Crystal & Symmetry & Case & Functional & Remark & Result \\
\hline
4H-SiC, doped with 10^20 cm⁻³ Al, grown at 2200 °C with anion share 0.5 & - & - & VASP (PBEsol) & - & log10 p (cm^-3) 19.40; E$_A$ − E$_V$ 0.160 eV; log10 of the solubility limit in cm⁻³ 20.63; dopant chemical potential relative to saturation -0.622 eV \\
GaP (In knock-on, strain −1.5%) & - & - & VASP (LDA) & - & displacement energy E$_d$ 13.8 eV; minimum electron energy for atomic displacement 488 keV; formation energy of the Frenkel defect 5.90 eV; relaxation volume per defect pair -6.21 Å3 \\
CrMn$_3$NiSb$_4$ & Pm, no. 6 & - & DFT (r2SCAN) & - & mean atomic volume 20.2 Å³ per atom \\
SiC: 4H-SiC with 3 N added and 1 C removed, structure 1f2977 & - & - & our DFT code (PBEsol) & - & ΔE vs. initial structure -0.90 eV \\
La$_3$BiO$_4$Se$_3$ & Amm2, no. 38 & - & DFT (r2SCAN) & - & mean atomic volume 20.8 Å³ per atom \\
GaP doped with magnesium to a concentration of 1.2×10¹⁵ cm⁻³ at a strain of +0.45% & - & - & VASP (r2SCAN) & the next with an even envelope & energy splitting to the next level 26.0 meV \\
GaN containing the Ba–O defect complex & - & - & HSE06 with charge correction, and PBE+U band edges corrected to HSE06 & - & transition level referenced to the VBM 0.8774 eV; photoluminescence (PL) transition energy 1.96 eV \\
ThPtGe$_3$ & I4mm, no. 107 & - & r2SCAN+rVV10 & - & magnetization M 0.00 Bohr magnetons per atom \\
SrBe$_2$N$_2$ (001) & I4/mcm, no. 140 & another cut & r2SCAN+rVV10 & may be polar & E$_{surf}$ 2.03 J/m² \\
NaRh2ZnSb & I4/mmm & (001) surface & r2SCAN+rVV10 & - & WF 2.79 eV \\
Rh3CuSn2 & P-3m1 & - & DFT (r2SCAN) & - & density 10.97 g cm⁻³; E$_{compound}$ − E$_{competing}$ phases 43 meV/atom; cohesive energy (E$_{coh}$) 4.79 eV/atom; total density of states (TDOS) at E$_F$ 0.71 per eV per atom \\
ZrPS & P4/nmm, no. 129 & - & r2SCAN+rVV10 & - & magnetization M 0.00 Bohr magnetons per atom \\
(111) facet of Cu (250 °C, 100 Pa) & - & - & VASP (RPBE) & - & minimum energy change for swapping with a second-layer atom 0.00 eV; E$_{act}$ for O + H 1.05 eV; log10(time to clean [s]) -0.37 \\
Th$_3$Sn$_2$ & P4/mbm, no. 127 & - & DFT (PBE) & - & mean atomic volume 30.6 Å³ per atom \\
Ca$_2$BiF & P2$_1$/c, no. 14 & - & r2SCAN+rVV10 & - & density 4.93 g cm⁻³; cohesive energy (E$_{coh}$) 4.23 eV/atom \\
Ge–35% Si alloy with Ga and Sn concentrations of 10^20.12 and 10^20 cm⁻³ respectively, grown at 550 °C and a hydrogen partial pressure of 10^0 bar & - & - & our DFT code (r2SCAN) & an upper limit & log₁₀(compensating charge density/cm⁻³) 12 \\